Formula  Case  Functional  Remark  Result
the aqueous cleavage of the Sn-O bond of Sn(OH)-OSnOH (a cluster model of SnO) by HF with H3O⁺  3 further explicit waters, etchant at 1 mol/L, its parts already together, a path on which the metal first binds the new group  PBE0-D3(BJ)/SMD//B3LYP-D4  this method missed its lab check; rough, as its top isn't a saddle; the metal has fewer neighbors than in many solids, so may react far more easily than its film; the metal may hold too few waters; ωB97M-V's barriers on metals are below measured ones; forms with a further bridge, which can be much lower, were left out  overall free-energy barrier ΔG‡ (25 °C, largest climb from the reactants or any earlier minimum) 40.7 kJ mol⁻¹; common logarithm of the transition-state theory (TST) rate per bond per second with 1 molar pre-associated etchant at 25 °C 5.7
breaking of the In-P bond in a cluster model of InP, In(OH)₂(H₂O)-PH₂, on reaction with HF in the aqueous phase  1 further explicit water, etchant at 1 mol/L, a path on which the metal first binds the new group  DLPNO-CCSD(T)/CBS//B3LYP-D4 plus ωB97M-V/SMD solvation  this method missed its lab check; the metal has fewer neighbors than in many solids, so may react far more easily than its film; the metal may hold too few waters; ωB97M-V's barriers on metals are below measured ones  ΔG‡(25 °C, largest rise from reactants or any earlier minimum, incl. off-path) 97.4 kJ mol⁻¹; decadic logarithm of the Eyring–Polanyi rate per bond in s⁻¹ at 25 °C with etchant at 1 mol dm⁻³ -4.3
the aqueous cleavage of the Ta-N bond of TaO(OH)2-NHTaO(OH)2 (a cluster model of the oxidised surface of a nitride of Ta) by HCl  3 further explicit waters, etchant at 1 mol/L, its parts already together, a path on which the metal first binds the new group  ωB97M-V/SMD//B3LYP-D4  this method missed its lab check; the metal has fewer neighbors than in many solids, so may react far more easily than its film; the metal may hold too few waters; ωB97M-V's barriers on metals are below measured ones; forms with a further bridge, which can be much lower, were left out  overall free-energy barrier ΔG‡ (25 °C, largest climb from the reactants or any earlier minimum) 46.5 kJ mol⁻¹; common logarithm of the transition-state theory (TST) rate per bond per second with 1 molar pre-associated etchant at 25 °C 4.6
Si–O scission by H₂F₃⁻(aq) in Si(OH)₃-OPO(OH)₂ (PSG cluster model)  3 further explicit waters, etchant at 1 mol/L, an alternative to the lowest path found, associative path  LC-ωPBE-D3(BJ)/SMD//B3LYP-D4  this method missed its lab check  overall free-energy barrier ΔG‡ (25 °C, largest climb from the reactants or any earlier minimum) 45.8 kJ mol⁻¹